Simulation summary

1. ZnEt2 adsorbed on Mo(110), with half a layer of O in threefold hollows (2×1), coverage 0.89 per nm², intact: r2SCAN+rVV10 (remark: at best metastable, as a reacted form is lower in r2SCAN+rVV10) net Bader charge of the adsorbate -0.01 e, Φ(with adsorbate) − Φ(without adsorbate) -0.55 eV
2. amorphous InGaZnO4, O atom (bonded to 1 In, 1 Ga and 1 Zn; 3.92 Å from the defect) at an O vacancy holding two H (charge 0; as two H on metals; the missing O was bonded to 1 Ga and 2 Zn; nearest metals Zn at 1.5 Å, Zn at 2.7 Å, Zn at 2.8 Å, Zn at 3.5 Å and Ga at 3.5 Å): DFT-r2SCAN (remark: such values missed their lab check; a learned potential made the glass; the structure isn't a minimum in HSE06; includes a lasting rearrangement of the glass) ¹⁷O NMR quadrupolar coupling parameter C_Q 5.15 MHz, η_Q 0.78
3. 3-atom Ir cluster supported on α-cristobalite SiO2(101) with a single-silanol density of 4.9 nm⁻², lowest form found, unreacted with the surface: DFT-PBEsol (remark: the same calculation in r2SCAN+rVV10 missed its lab check; rests on an intact structure that is metastable against reacting with the surface) formation energy per atom with respect to bulk metal 4.28 eV, binding energy per atom relative to free atoms (positive = bound) 4.09 eV
4. CH3CH(CH3)OH* decomposition to CH3CH(CH2)OH* + H* over Ru(0001) in the presence of coadsorbed ethylcyclopentadienyl (EtCp) at 1.9 nm⁻², 1.59 nm² cell: optB88-vdW//rev-vdW-DF2 (remark: the same calculation in rev-vdW-DF2 missed its lab check on clean surfaces' barriers) activation energy (E_a) relative to the adsorbed reactant state 1.04 eV
5. β-Si3N4 in P63/m, P on N's site, charge -1, spin 1/2, on the N site with 3 Si at a mean 1.74 Å, about C1 symmetry, nucleus: N with 3 Si at 1.70 to 1.75 Å, 1.75 Å from the atom with the most spin: DFT-HSE06 (remark: this charge is never the stable one) principal component of A(¹⁴N) with the smallest absolute value 75.8 MHz, ¹⁴N principal hyperfine coupling constant (middle by magnitude) 76.2 MHz, largest-magnitude principal component of the nitrogen-14 hyperfine interaction 86.3 MHz, core spin-polarisation contribution to the ¹⁴N Fermi contact term -1.77 MHz
6. Si(100)-(2×1), with one Cl on each dimer atom, BCl3 adsorbed, 1.18 nm² cell, gas at 10 Pa: transition-state theory on optB88-vdW//r2SCAN+rVV10 (remark: not checked against measurements) log₁₀ of the equilibrium fractional surface coverage of the undissociated molecule at 250 °C, reactions excluded -8.8
7. molecule of O2 occupying an interstice in an amorphous oxide of In and Zn in the atomic ratio 2:1, at a site beside a void where it rests at charge 0 as a triplet O2 molecule, with O bonded to Zn at 2.20 Å, and O bonded to Zn at 2.22 Å: DFT-HSE06 (remark: a learned potential made the glass; not checked against measurements, and a related check on crystals missed; one site in one model) (0/-2) CTL below the CBM 0.76 eV
8. HfO2 with an amorphous structure, one H2 molecule: r2SCAN+rVV10 (remark: not checked against measurements; a learned potential made the glass; for the intact gas, which may also react with the glass) solution energy at the most stable site (relative to the free gas, negative if bound, median of 5 cells) 0.21 eV, solution energy E_sol including ZPE at the lowest-energy site (vs. the free gas, negative = bound, median of 5 cells) 0.37 eV
9. platinum silicide (PtSi) in Pnma, #62, free-standing 0.57 nm diameter [010] nanowire, 6 atoms per repeat, as Pt3Si3: PBEsol on rescaled r2SCAN geometries (remark: run without spin, though it may be magnetic) g(E_F), electronic density of states per atom at the Fermi level 0.974 states/(eV atom)
10. V_O near the a-Al2O3/bixbyite-In2O3(001) interface, 0.0 Å into the bixbyite In2O3 from interface 1: HISS (remark: one site in one model; shallow levels aren't counted) charge state of lowest formation energy with E_F at the VBM of In2O3 in the bixbyite structure 2 e, ground-state defect charge q for ε_F at the conduction-band minimum of In2O3 (bixbyite) 0.00 e
11. C54 titanium disilicide, S_Ti center: DFT-PBEsol (remark: not checked against measurements) relaxation volume ΔV_rel 7.3 Å3, formation energy sensitivity to equibiaxial tensile strain in the (001) plane, ∂E_form/∂ε -101 meV/%, strain derivative of the defect formation energy under uniaxial tension along [100] -33 meV/%
12. a-SiO2 (1 OH per 6 Si, Si36O75H6 supercell), reaction Si-OH + HF → Si-F + H2O of one molecule with one Si-OH bond, at one 1.61 Å bond picked as typical, with the attacked Si bonded to 4 O, and the leaving O to 1 H and 1 Si at an angle of 124° to the bond: r2SCAN on r2SCAN+rVV10 geometries (remark: not checked against measurements; the glass is a bond-switching model) insertion energy of the intact molecule from the gas phase to a site beside the bond in the empty glass -0.53 eV
13. bcc Mo(110) / D022 Al3Hf(112) junction, listed from the bottom up, matched at 12:3 surface cells, strained by up to 0.8%, close-packed rows parallel: r2SCAN + Landauer transport (remark: this method missed its lab check on sharp joins of pure metals; an idealized interface) areal resistance 1.84 fΩ m², mean electron reflection probability for incidence from the lower Mo 73.4 %, R̄ (incident from the upper Al3Hf) 37.9 %, Landauer G/A 0.3028 ×10¹⁵ S/m²
14. SiF3N(CH3)2 on the Si-terminated (10-12) surface of TaSi2: r2SCAN+rVV10//rev-vdW-DF2 (remark: the same calculation in rev-vdW-DF2 missed its lab check on binding energies) free energy of adsorption with harmonic vibrational contributions at 200 °C and 10 Pa 0.69 eV, free energy of adsorption with harmonic vibrational contributions at 300 °C and 10 Pa 0.96 eV, free energy of adsorption with harmonic vibrational contributions at 400 °C and 10 Pa 1.22 eV
15. half-Heusler MgPtSb in F-43m: RPBE lattice parameter a 6.4056 Å; vs measured: a = 6.263 Å (filled zincblende type)
16. single iron adatom on suspended monolayer PtSe2 (1T polytype) without defects: r2SCAN+rVV10 (remark: not checked against measurements; may not be converged) through-plane migration barrier across the sheet from the deepest site 1.07 eV
17. third transition state in the aqueous cleavage of the Si-O bond of Si(OH)2F-OSi(OH)3 (a cluster model of SiO2) by water (helped by NH3), 3 further explicit waters, etchant at 1 mol/L, associative path; at this point: Si-O breaks: B3LYP-D4/C-PCM Si–O distance to the leaving group 2.287 Å, unsigned wavenumber of the imaginary mode 150 1/cm
18. amorphous TiO2 with 4.1 OH per 100 Å² of surface, TiCl4 adsorbed on a full inhibitor layer of aniline (bound by aniline + OH* → C6H6N* + H2O; 2.7 per nm²), less one molecule per cell,, 1.46 nm² cell: r2SCAN+rVV10 (remark: not checked against measurements; one patch of a glass that a learned potential made) molecular ΔE_ads (negative for binding) -1.94 eV
19. carbon-bridged OSG (SiCOH) with bridging CH2:O = 1:3 (model Si32C16O48H32), reaction Si-O + HCl → Si-Cl + H-O of one molecule with one Si-O bond, at one 1.62 Å bond picked as typical, with the attacked Si bonded to 4 O, and the leaving O to 2 Si at an angle of 144° to the bond: rev-vdW-DF2 on r2SCAN+rVV10 geometries (remark: the same calculation in r2SCAN+rVV10 missed its lab check on reaction energies; the glass is a bond-switching model; the attacked bond doesn't fully break) overall reaction energy from the free gas molecule and guest-free glass to the product (negative if downhill) 0.81 eV
20. N on O's site in amorphous In-Ga-Zn oxide (In:Ga:Zn = 4:2:3), at an O site originally bonded to Zn at 1.90 Å, In at 2.05 Å, In at 2.19 Å: HSE06 (relaxed in HSE06) (remark: a learned potential made the glass; not checked against measurements, and a related check on crystals missed; the RPA puts such levels lower in energy; one site in one model; may include the glass's own relaxation) (+1/-1) CTL below the CBM 0.57 eV
21. hydrogen outdiffusion at the copper (111) surface, 2.0 H atoms/nm², from its most stable site 2.15 to 4.3 Å deep to that up to 2.15 Å deep: rev-vdW-DF2 overall ΔE‡ (no ZPE correction) 0.34 eV, ΔZPE‡ 0.05 eV, pre-exponential factor at 300 °C 7e+12 s⁻¹
22. zirconium trialuminide (ZrAl3) in I4/mmm, #139, (001) slab, outer planes as cut: Al2/Zr/Al/Al2 at depths of 0.0/2.1/2.2/4.3 Å, axes: 4.0 × 4.0 × 17.3 Å: RPBE//rev-vdW-DF2 (remark: not checked against measurements) surface energy per unit area (at mid-range chemical potentials) 1.39 J m⁻²
23. gas-phase reaction NH3 + cyclo[OSiH2OSiH2] → NH2SiH2OSiH2OH, second reactant: a molecular model of a siloxane ring of two Si; surface modeled: silica: ωB97M-V//ωB97X-D3(BJ) Eckart tunneling correction factor for the highest transition state at 100 °C 1, Eckart tunneling correction factor for the highest transition state at 200 °C 1, Eckart tunneling correction factor for the highest transition state at 300 °C 1, Eckart tunneling correction factor for the highest transition state at 400 °C 1
24. amorphous WO3 slab with a surface OH density of 4.1 per nm², modeling the native oxide on tungsten, reaction RuCpEt(CO)2 → Ru(C5H5)Et(CO)* + CO (RuCpEt(CO)2 = dicarbonyl(cyclopentadienyl)(ethyl)ruthenium), 1.46 nm² cell: r2SCAN+rVV10 (remark: may be too low, as electrons probably enter the slab's coarsely sampled conduction band; one patch of a glass that a learned potential made) Ru–O separation at the saddle point for the bond that forms 2.25 Å, d_TS(Ru–C) of the bond cleaved in the reaction 2.27 Å, minimum possible magnitude of the transition state's imaginary frequency 99 1/cm